First-principles data

reduced-density amorphous InGaZnO₄ (ρ = 5.24 g cm⁻³), O atom (bonded to 1 In and 3 Zn; 3.82 Å from the defect) at interstitial H (charge -1; as H on metal; nearest metals Ga at 1.6 Å, Zn at 2.4 Å, Zn at 2.4 Å, Zn at 2.8 Å and In at 3.0 Å) / DFT (r2SCAN) (remark: not checked against measurements; a learned potential made the glass; usually not the lowest form at this charge; without the cell's charged background, about 0.2 eV higher per unit of positive charge; with the core hole its sign may differ) / O 1s binding energy shift in the initial-state approximation, relative to the O mean in the pristine film: -0.19 eV / O 1s binding energy shift in the initial-state approximation, relative to the same atom without the defect: -0.11 eV